monoclinic B3HfLaO10Si [Pc, no. 7]
functional: hybrid DFT (HSE06)
enthalpy of formation: -3.0 eV atom⁻¹